Calculated properties

Compound & System & Theory & Remark & Zn 2p3/2 binding energy (referenced to the vacuum level of the adsorbate-free surface, calibrated to one measured line) [eV] \\
\hline
amorphous InGaZnO4 with 6.9 OH groups/nm² & surface Zn atom (bonded to 3 O, and to Cl of the adsorbate; 0.8 Å below the adsorbate-free surface's top heavy atom) beside intact adsorbed AlMe2Cl, surface coverage 0.86 nm⁻² & HSE06 ΔSCF on r2SCAN+rVV10 geometries & its lab check passed, but had no case like this; one small patch, and a learned potential made the glass; the surface is metastable, as it has a lower form; its calibration, in a metal, may not carry over; a bond of the surface opens & 1026.68 \\
hydroxylated wurtzite ZnO(0001), with 5.6 bridging OH per nm² & surface Zn atom (bonded to 3 O, and to N of the adsorbate; 0.7 Å below the adsorbate-free surface's top heavy atom) beside the adsorbed product of the step O-H* + Zr(NMe2)4 → O-Zr(NMe2)3* + HNMe2, coverage 0.92 per nm² & HSE06 ΔSCF on r2SCAN+rVV10 geometries & its lab check passed, but had no case like this; the slab has an unscreened polarization field; the slab's own field lowers the top's lines by roughly 0.2 eV against the substrate's; its calibration, in a metal, may not carry over; the product may have lower forms & 1024.10 \\